Simulation summary

At the DFT-r2SCAN level, Hf at the Zr position in ZrTiN in Pmmn, no. 59 (Hf doping level: 12.5%) shows a density of states within about 0.4 eV of the Fermi energy of 0.656 states/eV per atom. At the DFT-r2SCAN level, a neutral Cl vacancy in a sheet of LaH2Cl (72-atom supercell) shows a computed widest band gap in the vicinity of the Fermi level of 1.809 eV and a computed E_LUMO − E_HOMO of 0.688 eV. At the HSEsol level, a Rh2NiAl4(0001) slab in R-3m, no. 166 (slab thickness = 13.3 Å) (remark: doubtful: it includes the strain energy of another functional's geometry) shows an E_surf of 1.70 J m-2. At the DFT-HSE06 level, neutral antisite Rh on the Co sublattice (next to 11 Co and 1 Rh) in RhCo8 in I4/mmm, no. 139 (27-atom supercell) (remark: doubtful: the cells may be in different spin or electronic states, so their differences needn't come from the stated change) shows a density of states within about 0.4 eV of the Fermi energy of 0.379 states/eV per atom, a degree of spin polarisation around EF of -37.42 %, a total magnetization of the cell of 48.52 μ_B and a maximum spin magnetic moment on a single atom of 2.178 μ_B.